First-principles data

According to DFT (r2SCAN), full-Heusler YPd2Pb has a density of 10.55 g/cm^3, a decomposition energy (negative if stable) of 11 meV atom⁻¹, an energy of cohesion of 4.53 eV atom⁻¹ and a DOS at the Fermi level of 0.46 per eV per atom.
At the RPBE level, a Sr2YTaO6(10-1) slab (P21/c) shows a H adsorption energy (RPBE) of 0.71 eV.
At the DFT (r2SCAN) level, a TiZn(331) slab (Fd-3m) shows a surface energy per unit area of 1.78 J/m^2.
At the r²SCAN+rVV10 level, PtTe2Cl6 (P-1) shows a formation energy per atom of -0.68 eV atom⁻¹.
According to DFT (r2SCAN), Zr2B (P42/mnm) has a density of 5.64 g/cm^3, an energy of cohesion of 6.16 eV atom⁻¹ and a DOS at the Fermi level of 0.922 per eV per atom.
At the PBE0 level, Ca23ZnTi4O32 (Cmmm) shows a magnetic moment per atom of 0.00 μ_B/atom.
At the DFT (r2SCAN) level, Pt5Cu (C2/m) shows a density of 19.49 g/cm^3, a decomposition energy (negative if stable) of 36 meV atom⁻¹, an energy of cohesion of 5.45 eV atom⁻¹ and a DOS at the Fermi level of 1.33 per eV per atom.
At the hybrid DFT (HSE06) level, Ca2Sn3O8 (C2/m) shows a computed minimum direct band gap of 4.60 eV and a computed band-gap energy (incl. SOC) of 4.33 eV.
According to hybrid DFT (HSE06), 1T-HfS2 (P-3m1) has a computed VBM–CBM gap of 1.85 eV. Experimentally, HfS2 (P-3m1) has a band gap of 1.9 eV.
At the DFT (r2SCAN) level, Cd15Be8PdO24 (P1) shows a density of 6.50 g/cm^3, a decomposition energy (negative if stable) of 104 meV atom⁻¹ and an energy of cohesion of 4.17 eV atom⁻¹.
According to r²SCAN+rVV10, a Sc2NiSi(100) slab (P21/m) (spin polarization neglected) has an E_vac − E_F of 3.33 eV.
According to DFT-PBEsol, pyrochlore Cd2Ir2O7 has a shear modulus of 87 GPa and an elastic modulus (E) of 227 GPa.